Calculated properties

Within r2SCAN meta-GGA, YHfZr$_2$N$_4$ in R3m is found to have a reflectance (450 nm) of 52 %, a reflectance (550 nm) of 88 %, a reflectance (633 nm) of 91 % and a reflectance (650 nm) of 91 %.

Within r2SCAN meta-GGA, RhPdSb in P4/nmm is found to have a reflectance (450 nm) of 51 %, a reflectance (550 nm) of 59 %, a reflectance (633 nm) of 62 % and a reflectance (650 nm) of 62 %.

ZrPdAs in Pmmn was studied in r2SCAN meta-GGA, where its reflectance (450 nm) equals 45 %, its reflectance (550 nm) equals 47 %, its reflectance (633 nm) equals 48 % and its reflectance (650 nm) equals 48 %.

Within r2SCAN+rVV10, Ca$_2$SnAs$_2$ in P4/mbm is found to have a reflectance (450 nm) of 46 %, a reflectance (550 nm) of 39 %, a reflectance (633 nm) of 40 % and a reflectance (650 nm) of 40 %.

Within r2SCAN meta-GGA, MgNi$_3$In$_2$ in P6/mmm is found to have a reflectance (450 nm) of 43 %, a reflectance (550 nm) of 48 %, a reflectance (633 nm) of 58 % and a reflectance (650 nm) of 60 %.

Pd$_{12}$Zn$_3$As in P4/mmm was studied in r2SCAN meta-GGA, where its reflectance (450 nm) equals 62 %, its reflectance (550 nm) equals 62 %, its reflectance (633 nm) equals 65 % and its reflectance (650 nm) equals 65 %.

Within r2SCAN meta-GGA, Mg$_3$Sn$_5$ in P4/mmm is found to have a reflectance (450 nm) of 81 %, a reflectance (550 nm) of 82 %, a reflectance (633 nm) of 84 % and a reflectance (650 nm) of 84 %.

Within r2SCAN+rVV10, Ba$_2$CuAgP$_2$ in P$\bar{6}$m2 is found to have a reflectance (450 nm) of 39 %, a reflectance (550 nm) of 45 %, a reflectance (633 nm) of 43 % and a reflectance (650 nm) of 42 %.

Within r2SCAN meta-GGA, Mg$_{14}$ZrNi in P$\bar{6}$m2 is found to have a reflectance (450 nm) of 71 %, a reflectance (550 nm) of 73 %, a reflectance (633 nm) of 74 % and a reflectance (650 nm) of 74 %.

Within r2SCAN meta-GGA, Sc$_2$Zn$_3$Ge$_3$ in Pmmm is found to have a reflectance (450 nm) of 66 %, a reflectance (550 nm) of 66 %, a reflectance (633 nm) of 65 % and a reflectance (650 nm) of 65 %.

Zr$_6$CoBi$_2$ in P$\bar{6}$2m was studied in r2SCAN meta-GGA, where its reflectance (450 nm) equals 44 %, its reflectance (550 nm) equals 50 %, its reflectance (633 nm) equals 53 % and its reflectance (650 nm) equals 52 %.

Mg$_2$Ag$_8$Au in C2/m was studied in r2SCAN meta-GGA, where its reflectance (450 nm) equals 62 %, its reflectance (550 nm) equals 88 %, its reflectance (633 nm) equals 92 % and its reflectance (650 nm) equals 92 %.

Within r2SCAN meta-GGA, Ba$_2$PdPtZn$_6$ in Fm$\bar{3}$m is found to have a reflectance (450 nm) of 53 %, a reflectance (550 nm) of 44 %, a reflectance (633 nm) of 41 % and a reflectance (650 nm) of 41 %.

Within r2SCAN meta-GGA, Sc$_5$Ru$_4$Rh in P4/mmm is found to have a reflectance (450 nm) of 38 %, a reflectance (550 nm) of 41 %, a reflectance (633 nm) of 34 % and a reflectance (650 nm) of 33 %.

In$_2$Sn$_2$S$_3$ in C2/c was studied in r2SCAN+rVV10, where its reflectance (450 nm) equals 50 %, its reflectance (550 nm) equals 48 %, its reflectance (633 nm) equals 47 % and its reflectance (650 nm) equals 47 %.

Within r2SCAN meta-GGA, ScZnGa in P6$_3$/mmc is found to have a reflectance (450 nm) of 41 %, a reflectance (550 nm) of 46 %, a reflectance (633 nm) of 48 % and a reflectance (650 nm) of 50 %.

BaAu$_3$ in Pmmm was studied in r2SCAN meta-GGA, where its reflectance (450 nm) equals 43 %, its reflectance (550 nm) equals 47 %, its reflectance (633 nm) equals 46 % and its reflectance (650 nm) equals 46 %.

Within r2SCAN meta-GGA, SrYNi$_2$P$_2$ in P$\bar{3}$m1 is found to have a reflectance (450 nm) of 30 %, a reflectance (550 nm) of 48 %, a reflectance (633 nm) of 48 % and a reflectance (650 nm) of 46 %.

Within r2SCAN meta-GGA, La2Ni5Ga3 in Ibam is found to have a reflectance (450 nm) of 52 %, a reflectance (550 nm) of 58 %, a reflectance (633 nm) of 62 % and a reflectance (650 nm) of 63 %.

SrRh$_2$InSi in P4/nmm was studied in r2SCAN meta-GGA, where its reflectance (450 nm) equals 50 %, its reflectance (550 nm) equals 53 %, its reflectance (633 nm) equals 60 % and its reflectance (650 nm) equals 61 %.

Within r2SCAN meta-GGA, YbPtIn in P$\bar{6}$2m is found to have a reflectance (450 nm) of 44 %, a reflectance (550 nm) of 50 %, a reflectance (633 nm) of 59 % and a reflectance (650 nm) of 59 %.

Sr2IrZn in R3m was studied in r2SCAN+rVV10, where its reflectance (450 nm) equals 52 %, its reflectance (550 nm) equals 43 %, its reflectance (633 nm) equals 50 % and its reflectance (650 nm) equals 52 %.

Within r2SCAN meta-GGA, PdAu$_3$In$_2$ in C2/m is found to have a reflectance (450 nm) of 59 %, a reflectance (550 nm) of 69 %, a reflectance (633 nm) of 74 % and a reflectance (650 nm) of 75 %.

BaAgF4 in Cmcm was studied in r2SCAN meta-GGA, where its reflectance (450 nm) equals 0.0 %, its reflectance (550 nm) equals 41 %, its reflectance (633 nm) equals 55 % and its reflectance (650 nm) equals 62 %.

Sr6In5Al in Cmmm was studied in r2SCAN meta-GGA, where its reflectance (450 nm) equals 64 %, its reflectance (550 nm) equals 54 %, its reflectance (633 nm) equals 64 % and its reflectance (650 nm) equals 65 %.

Y$_2$IrZn in Amm2 was studied in r2SCAN meta-GGA, where its reflectance (450 nm) equals 51 %, its reflectance (550 nm) equals 52 %, its reflectance (633 nm) equals 53 % and its reflectance (650 nm) equals 55 %.

Within r2SCAN meta-GGA, Ca$_5$Pt$_2$Au in I4/mcm is found to have a reflectance (450 nm) of 48 %, a reflectance (550 nm) of 59 %, a reflectance (633 nm) of 61 % and a reflectance (650 nm) of 61 %.

Within r2SCAN meta-GGA, Na$_3$Pt$_9$B$_5$ in Cmcm is found to have a reflectance (450 nm) of 46 %, a reflectance (550 nm) of 50 %, a reflectance (633 nm) of 53 % and a reflectance (650 nm) of 54 %.

Within r2SCAN meta-GGA, Rh5PdIn6 in Cmmm is found to have a reflectance (450 nm) of 38 %, a reflectance (550 nm) of 46 %, a reflectance (633 nm) of 49 % and a reflectance (650 nm) of 49 %.

Sr$_5$Pd$_2$Ag in I4/mcm was studied in r2SCAN meta-GGA, where its reflectance (450 nm) equals 48 %, its reflectance (550 nm) equals 58 %, its reflectance (633 nm) equals 59 % and its reflectance (650 nm) equals 60 %.

Within r2SCAN meta-GGA, Sr$_2$RhCu$_3$ in Fmmm is found to have a reflectance (450 nm) of 52 %, a reflectance (550 nm) of 46 %, a reflectance (633 nm) of 46 % and a reflectance (650 nm) of 47 %.

Within r2SCAN meta-GGA, Ca$_3$Pt$_3$Ga$_8$ in C2/m is found to have a reflectance (450 nm) of 56 %, a reflectance (550 nm) of 60 %, a reflectance (633 nm) of 59 % and a reflectance (650 nm) of 59 %.